crystal; space group; case; functional; result
Y3CuGe3; C2/m; -; r²SCAN; "C11 167 GPa; C12 54.4 GPa; C13 28.2 GPa; C22 166 GPa; C23 63.2 GPa; C33 172 GPa"
KGeI2Cl; P21/m; -; r2SCAN+rVV10; average volume per atom 38 Å3/atom
AgIn2SbTe2; I-4m2; 121Sb Mössbauer spectrum; r2SCAN+rVV10; "Sb Mössbauer isomer shift with respect to InSb 0.44 mm/s; Sb quadrupole coupling constant -0.45 mm/s; antimony electric field gradient (V_zz) 1.03 ×10²¹ V/m²; electric field gradient asymmetry η at the antimony nucleus 0.00"
Ca3Pd7Cu2; R-3m; -; r²SCAN; "real dielectric function ε_1(633 nm) -8.3; imaginary part of the dielectric function at 633 nm 20"